{"compound": "orthorhombic Bi₄O₇", "space_group": "P2₁2₁2₁", "system": "no spin", "method": "r2SCAN+rVV10", "crystallographic density D_x [g/cc]": 9.42}